Computed values

Calculations on Cd6S2SeTe3 (space group Cm) ((001) plane strained biaxially by +2%) with MS2 yield an orientationally averaged effective hole mass (harmonic average) of 0.225 mₑ, an energy relative to the unstrained structure of 3.517 meV/atom and an average of the two in-plane principal stresses (tension taken as positive) of 1.018 GPa.